Simulation summary

r2SCAN+SOC predicts that the point defect V_Sr^0 (site 2 of 2) in ZnRhSr2 (R3m) (calculated in a cell of 28 atoms) has a N(E) within ~0.4 eV of E_F of 0.566 states/eV per atom.
DFT-PBEsol predicts that the (110) facet of Mo3Ti4 (C2/m) (film thickness 8.0 Å) has a work function φ of 3.51 eV.
DFT-r2SCAN gives the (110) facet of NiAgRb2F6 (Fm-3m) (film thickness 8.9 Å) a net magnetization of 0.10 Bohr magnetons per atom.
DFT-HSE06 gives the (010) facet of SnPb3S4 (P21/m) (film thickness 10.3 Å) a theoretical direct band gap of 1.507 eV.
DFT-PBEsol gives Ti4W4Co4Ni3Pt (Immm) a N(E) within ~0.4 eV of E_F of 0.980 states/eV per atom and a mixing enthalpy with respect to Pmmm TiWCoPt and Pmmm TiWCoNi of 5.212 meV/atom.
GW (G₀W₀@r2SCAN) gives the point defect V_O^0 (next to 3 Sn and 1 Zn) in ZnSn2O3 (Pmmn) (calculated in a cell of 24 atoms) a theoretical largest gap near E_F of 0.869 eV and a theoretical ε(lowest unoccupied) − ε(highest occupied) of 0.869 eV.
BEEF-vdW predicts that MnI4 (P-1) has a largest local spin magnetic moment μ_spin of 3.230 μB.
r2SCAN+D3(BJ) predicts that the point defect Se_I (site 3 of 6) in MgI2 (P3m1) (1 in every 24 substituted) has a cell length a of 4.156 angstrom, a lattice parameter c of 20.61 angstrom, an average bond length at the dopant site (3 nearest neighbors) of 2.649 angstrom and a relative change in mean atomic volume of -0.514 %.
r2SCAN+SOC predicts that the point defect V_Zr^0 (site 5 of 5) in Al3Zr12Hf (P4/mmm) (pure-element reservoirs, 32-atom supercell) has an E_form of 2.31 eV.
HISS predicts that the (11-20) facet of Zr3N2 (R3m) (film thickness 6.4 Å) (remark: doubtful: it includes the strain energy of another functional's geometry) has a surface formation energy of 2.30 J/m^2.
DFT-PBEsol gives Fe3Co2 (P4/mmm) an average volume per atom of 11.0 Å³/atom.
DFT-r2SCAN predicts that the (110) facet of CuBaAs (I41md) (film thickness 4.7 Å) has an electron affinity (EA) of 2.44 eV.
DFT (LDA) predicts that the (100) facet of Zn3Cd2Se5 (I-4m2) (film thickness 4.1 Å) has an ionization potential (IP) of 5.76 eV.
DFT-r2SCAN gives AgKCl3 (C2/c) a cell length a of 15.66 angstrom, a lattice parameter b of 4.311 angstrom and a lattice parameter c of 9.848 angstrom.
DFT-r2SCAN gives the point defect Al_Si^0 in AlSi2O6 (C222) (calculated in a cell of 36 atoms) an average outward movement of the atoms coordinating the defect site of 0.111 angstrom and a maximum host-atom displacement of 0.385 angstrom.
DFT-PBEsol predicts that the (11-20) facet of Ga4BAs3Sb2 (R3m) (film thickness 6.0 Å) has an electron affinity (EA) of 4.81 eV.
WC gives a (110)-oriented film of PdBaS2 (thickness ≈ 11 Å, Pb substituted for the outermost Ba) an ionization potential (IP) of 4.83 eV.
optB88-vdW predicts that CrV4Ti (C2/m) has a N(E) within ~0.2 eV of E_F of 1.583 states/eV per atom.
DFT-r2SCAN gives the (100) facet of Ba3Ge4 (Immm) (film thickness 6.4 Å) a work function φ of 2.76 eV.
optB88-vdW predicts that the (110) facet of Bi2Ni2HfMg (I-42d) (film thickness 4.4 Å) has an electron affinity (EA) of 3.66 eV.
DFT-HSE06 predicts that the (001) surface of MoNiB2 (Pnma) (8.9 Å film) (remark: doubtful: it includes the strain energy of another functional's geometry) has a surface formation energy of 2.22 J/m^2.
rMS-RPBEl gives four-layer hexagonal RuBaO3 (remark: doubtful: it includes the strain energy of another functional's geometry) a formation energy from the elements of -1.66 eV atom⁻¹.
r2SCAN+rVV10+SOC predicts that the (010) surface of Hf6CN5 (Cmmm) (13.6 Å film) (remark: doubtful: it includes the strain energy of another functional's geometry) has a surface formation energy of 1.82 J/m^2.
DFT-PBEsol predicts that ScNa2SbSe2S2 (P2/m) has a formation energy from the elements of -1.15 eV atom⁻¹.